With HSE06, we obtain for the (100) surface plane of orthorhombic Ca$_2$IrPdZn in Imm2 (4.2 Å film) a density of states within about 0.2 eV of the Fermi level of 0.469 states/eV per atom.